DFT results

crystal & symmetry & case & theory & remark & result \\
\hline
hydroxylated monoclinic ZrO$_2$ ($\bar{1}$11) with a bridging OH density of 4.5 nm⁻² & - & reaction O-H* + Si2Cl6 → O-Si(SiCl3)Cl2* + HCl (first ligand exchange; SiCl3 = trichlorosilyl), 1.33 nm² supercell & r2SCAN+rVV10 & not checked against measurements & reaction energy from separated reactants to separated products -1.31 eV; ΔE$_{rxn}$ (separated reactants → separated products, best site found) -1.46 eV \\
SiC & P6$_3$mc & N substituting for C at the C core of an intrinsic (vacancy-type) Frank partial, 4H polytype, b = 1/4[0001], line direction ⟨11-20⟩, fault plane (0001), lowest-energy core found, one defect every 12.3 Å along the line & r2SCAN & this method missed its lab check in Si & defect–dislocation binding energy at E$_F$ = E$_V$ + 0.57 eV, positive for attraction 0.82 eV; defect–dislocation binding energy at E$_F$ = E$_V$ + 1.74 eV, positive for attraction 0.82 eV \\